Simulation summary

Hf0.5Zr0.5O2 (polar orthorhombic Pca2₁) doped with Sm on 12.5% of the cation sublattice and charge-balanced by vacancies on 3.12% of O sites, stress-free, one quasi-random Hf14Zr14Sm4O62 cell, single domain, axis 1 the long one and 3 along the polarization as counted from fluorite | r2SCAN+rVV10 (remark: not checked against measurements; the polar phase is strongly distorted) | elastic constant C11 337 GPa | elastic constant C22 409 GPa | elastic constant C33 387 GPa | elastic constant C23 141 GPa | elastic constant C13 102 GPa | elastic constant C12 131 GPa
In substituting for Al at the 180° domain wall on (11-20) in wurtzite AlN, the armchair inversion boundary, charge 0, one defect per 107 Å² of wall | r2SCAN+rVV10 | shortest bond of In (at its best place at the wall) 2.09 Å | Bader charge of In (at its best place at the wall) 1.56 e | shortest bond of In (in its preferred domain) 2.09 Å | Bader charge of In (in its preferred domain) 1.56 e
amorphous SiO2 surface at a coverage of 4.1 OH per nm², surface O atom (bonded to H and Si, and to In of the adsorbate; donating an H bond to O; 1.3 Å below the adsorbate-free surface's top heavy atom) beside intact adsorbed InMe3, coverage 0.69 per nm² | r2SCAN+rVV10 (remark: one small patch, and a learned potential made the glass; the surface is metastable, as it has a lower form) | bond length O-H 0.97 Å | bond length O-Si 1.64 Å | bond length O-In (to the adsorbate) 2.48 Å | hydrogen-bond length from H to its acceptor (donated to O) 2.28 Å
intermediate species in the vapor-phase ligand exchange of RuCl4 with BH3 producing RuHCl3 and BH2Cl, singlet, with both the old and the new bonds | ωB97X-D3(BJ) (remark: a ground state's spin is unsure) | entropy at 298 K and 1 bar relative to the separated reactants -144.0 J/(mol K)
a-InGaZnO4 at a low density of 4.75 g/cm³, O atom (bonded to 1 Ga and 2 Zn; 3.91 Å from the defect) at interstitial H (charge -1; as a hydroxyl; nearest metals Ga at 2.5 Å, Zn at 2.5 Å, Ga at 2.9 Å, Zn at 2.9 Å and Zn at 3.2 Å) | HSE06 on r2SCAN geometries (remark: such values missed their lab check; a learned potential made the glass; metals trap two of the electrons, and in HSE06 such forms are almost never as stable as charge +1; includes a lasting rearrangement of the glass) | quadrupole coupling C_Q of ¹⁷O -5.55 MHz
aqueous protolytic equilibrium [Al(C3H3O4)(H2O)4]²⁺ ⇄ [Al(C3H2O4)(H2O)4]⁺ + H⁺, ligand, in any protonation state: malonate | ωB97M-V/C-PCM//B3LYP-D4 with no outer waters and a literature proton hydration energy (remark: the same calculation in ωB97M-V/SMD missed its lab check) | pKa at 25 °C -9.2
gas-phase reaction MoCpMe(CO)3 + SiH4 → MoCpH(CO)3 + SiH3Me | PBE0-D3(BJ) (remark: not checked against measurements; oxidative addition wasn't searched) | activation enthalpy at 298 K (one step, from separated reactants) 180.9 kJ/mol | activation entropy at 298 K and 1 bar (one step, from separated reactants) -146 J/(mol K)
monoclinic HfO2 (P21/c), Pd-for-Hf substitution, net spin 0 μB at charge -2 and 1 μB at charge -3 | HISS + one-dimensional multiphonon theory with HSE06 coupling (remark: other routes probably dominate; such values missed their lab check badly, and real capture can be far faster) | direct multiphonon capture cross-section at 300 K (electron capture at charge -2) 1.3e-21 cm²
the reaction AlF* → Al* + F* on Rh(211) | harmonic transition-state theory on optB88-vdW//rev-vdW-DF2 (remark: the same calculation in rev-vdW-DF2 missed its lab check on barriers) | log10 of the forward rate constant in s⁻¹ (200 °C) -5.5 | log10 of the forward rate constant in s⁻¹ (300 °C) -2.3 | log10 of the forward rate constant in s⁻¹ (400 °C) -0.1 | log10 of the backward rate constant in s⁻¹ (300 °C, per site at unit coverages) 9.0 | log10 of the reaction probability per collision from the gas (300 °C) 0.0
a-In–Ga–Zn–O with cation ratio In:Ga:Zn = 1:3:2, O atom (bonded to 1 In, 1 Ga and 1 Zn at 1.82 to 2.17 Å), defect-free, quenched sample 1 | r2SCAN (remark: such values missed their lab check; a learned potential made the glass) | quadrupole coupling C_Q of ¹⁷O 5.34 MHz | field-gradient asymmetry η 0.25
dissociative electron attachment to gas-phase SiH3F yielding SiH2F⁻ + H | B2GP-PLYP-D3(BJ)//ωB97X-D3(BJ) (remark: not checked against measurements) | thermochemical threshold energy at 0 K 2.57 eV
non-crystalline RuO2 skin on Ru(0001) carrying 3.8 OH groups per nm² (native oxide of ruthenium, modelled), reaction Ru(tmm)(CO)3 → Ru(tmm)(CO)2* + CO (Ru(tmm)(CO)3 = tricarbonyl(trimethylenemethane)ruthenium) at a full inhibitor layer of bis(dimethylamino)dimethylsilane (bound by SiMe2(NMe2)2 + H* → SiC4H12N* + C2H7N; 1.9 per nm²), less one molecule per cell,, 1.57 nm² cell | r2SCAN+rVV10 (remark: an unconfirmed saddle; one patch of a glass that a learned potential made) | Bader charge of the reacting O atom at the transition state -1.03 e | Bader charge of the reacting Ru atom at the transition state 0.93 e | Bader charge of the reacting C atom at the transition state 1.06 e
the gas-phase dissociation TaOF → TaF + O | r2SCAN-D4//ωB97X-D3(BJ) (remark: not checked against measurements) | bond dissociation energy at 0 K 8.29 eV
MoPt2-type VNi2, (111) top surface, current along [1-10], single crystal with fully diffuse surfaces | r2SCAN + a Boltzmann size-effect model (remark: not checked against measurements; its bulk resistivity comes from a calculation that missed its lab check) | thin-film resistivity at 295 K (5 nm thick) 18.8 μΩ cm | thin-film resistivity at 295 K (10 nm thick) 15.5 μΩ cm | thin-film resistivity at 295 K (20 nm thick) 13.8 μΩ cm
dissociative electron ionisation of an isolated FeI(CO)3 molecule into FeI(CO)2⁺, neutral CO and 2 outgoing electrons | r2SCAN-D4//ωB97X-D3(BJ) (remark: not checked against measurements; a ground state's spin is unsure) | thermochemical threshold energy at 0 K 9.54 eV
Al2O3(0001) (α phase, clean surface), ordered monolayer of the carboxylic acid C11H5F17O2 (R-COOH → RCOO* + H*, R = 1H,1H,2H,2H-perfluorodecyl, H* on a surface anion), 2.04 molecules per nm², 2 per cell | rev-vdW-DF2 (remark: not checked against measurements; a surface atom has sunk, which raises the work function, and another form may be as low) | reaction energy per molecule (from the uncoated surface and the gas, negative if favourable) -3.13 eV | reaction energy per area (from the uncoated surface and the gas, negative if favourable) -6.4 eV/nm²
metal-insulator-metal structure with W(110) electrodes and an amorphous HfO2 dielectric, W atom (bonded to 10 W at 2.61 to 3.24 Å and 2 Hf at 3.18 to 3.32 Å; in the electrode's outer plane) in a stack | r2SCAN (remark: one small model of the interface; the stack has a lower, rebuilt form) | Bader charge of W (ground state) -0.26 e
Si–Si bond rupture in aqueous medium with F⁻ as the etching species (silicon represented by the cluster SiHF2–SiH3), 3 further explicit waters, etchant at 1 mol/L, associative path | r2SCAN-D4/SMD//B3LYP-D4 (remark: this method missed its lab check; in ωB97M-V/SMD it lies below a neighboring minimum, so is no barrier from that side) | Gibbs energy of the fourth transition state relative to the separated reactants (2 H transfers, 25 °C) 14.2 kJ/mol
gas-phase dissociative electron attachment e⁻ + FeCpCl → FeCp⁻ + Cl | ωB97M-V//ωB97X-D3(BJ) (remark: not checked against measurements) | thermochemical threshold energy at 0 K 4.04 eV
NiSi2, close-packed B-type step (triangular microfacet) on the (111) surface, fluorite structure, unreconstructed, terrace ending in a whole Si-Ni-Si layer, one layer high, from the vicinal (553) surface with terraces 14.3 Å wide, third lowest-energy edge termination in PBEsol at midway chemical potentials, whose least coordinated atom is Si with 4 neighbours, with 1 more Si atom per period than the crystal and its terraces would have | PBEsol (remark: the same calculation in r2SCAN+rVV10 missed its lab check) | step formation energy per period (chemical potentials midway between the pure elements' limits) 956 meV | step formation energy per length (chemical potentials midway between the pure elements' limits) 250.8 meV/Å | step formation energy per period (Ni-rich, at pure Ni's chemical potential) 1294 meV | step formation energy per period (Si-rich, at pure Si's chemical potential) 618 meV
gas-phase reaction GaCpCl2 → GaCpCl + Cl | PBE0-D3(BJ) (remark: not checked against measurements) | bond dissociation enthalpy at 298 K 401.9 kJ/mol | reaction entropy at 298 K and 1 bar 146 J/(mol K)
layered hexagonal Ga0.75Sc0.25N alloyed with La (2.08% of the cation sublattice), flat layers imposed, stress-free, one quasi-random Ga35Sc12LaN48 cell | r2SCAN+rVV10 | effective coordination number of N 4.0 | mean bond length of N 2.021 Å
monoclinic ZrO2 (P21/c), Ge on Zr's site next to interstitial O, charge -2, on the O site with 3 Zr at 2.05 to 2.16 Å | r2SCAN | Bader charge of O (one atom 1.3 Å from the defect's centre) -1.29 e | Bader charge of O (one atom 1.6 Å from the defect's centre) -1.27 e | Bader charge of Zr (one atom 1.9 Å from the defect's centre) 2.65 e | Bader charge of O (one atom 2.0 Å from the defect's centre) -1.33 e | Bader charge of Zr (one atom 2.0 Å from the defect's centre) 2.64 e | Bader charge of O (one atom 2.1 Å from the defect's centre) -1.31 e
a 4-atom Cu cluster on Ge(100)-(2×1), with one H on each dimer atom, lowest form found, unreacted with the surface | rev-vdW-DF2 (remark: the same calculation in r2SCAN+rVV10 missed its lab check; may include a change of the surface itself; rests on an intact structure that is metastable against reacting with the surface; the flat form isn't level) | energy per atom relative to the bulk metal 1.26 eV | binding energy per atom against free atoms (positive if bound) 2.34 eV | energy to split into adsorbed clusters of 2 and 2 atoms 0.91 eV
interstitial F in non-crystalline In-Ga oxide of metal ratio In:Ga = 1:5, at a site where it rests at charge -1 as a fluoride ion, with F bonded to Ga at 1.96 Å, In at 2.22 Å, Fermi level at the conduction band minimum, against ½F2 | r2SCAN (remark: a learned potential made the glass; not checked against measurements; one site in one model) | formation energy (charge -1) -3.08 eV
wurtzite AlN with In on 8.33% of the cation sites, with the dopants filling adjacent basal planes in turn, stress-free, Al44In4N48 cell | r2SCAN+rVV10 | effective coordination number of Al 4.0 | mean bond length of Al 1.897 Å | effective coordination number of In 4.0 | mean bond length of In 2.090 Å | effective coordination number of N 3.9 | mean bond length of N 1.905 Å
the gas-phase ion-pair formation e⁻ + PO(OH)2 → P(OH)2⁺ + O⁻ + e⁻ | r2SCAN-D4//ωB97X-D3(BJ) (remark: not checked against measurements) | thermochemical threshold energy at 0 K 11.36 eV
(10-14) NiCl2, reaction Ni(TMEDA)* + 2 Cl* → Ni vacancy + NiCl2(TMEDA)(g) (TMEDA = tetramethylethylenediamine) at a top Ni atom (originally bonded to 5 Cl), 1.44 nm² cell | HSE06-D3(BJ)//r2SCAN+rVV10 (remark: not checked against measurements) | desorption energy of the etch product 2.62 eV
bare (100) face of TiN, C atom (bonded to H, C and N, and to Ti of the surface; one of 2 alike) of intact adsorbed pyridine, coverage 0.86 per nm² | r2SCAN on r2SCAN+rVV10 geometries | Bader charge of C (ground state) 0.32 e | Bader charge of C (with the core hole, counting its charge) -0.89 e | adsorbate's gain of Bader electrons with the core hole (which overstates the charge transfer) 0.71
regular Si-N bond near the interface of nitrided SiO2 on Si(001), 1.5 Å into the amorphous SiO2 from interface 1, total charge 0, reaction: Si-N + HF → Si-F + H-N | HSE06 (remark: one path at one site in one model; may include a change elsewhere in the stack; not checked against measurements) | reaction energy (final less initial state) -0.66 eV
gas-phase reaction YI2(OH)⁻ → YI(OH) + I⁻ | ωB97M-V//ωB97X-D3(BJ) (remark: not checked against measurements) | dissociation energy at 0 K 2.19 eV
gas-phase ion-pair formation e⁻ + Si(nPr)F2 → Si(nPr)F⁺ + F⁻ + e⁻ | B2GP-PLYP-D3(BJ)//ωB97X-D3(BJ) (remark: not checked against measurements) | thermochemical threshold energy at 0 K 10.09 eV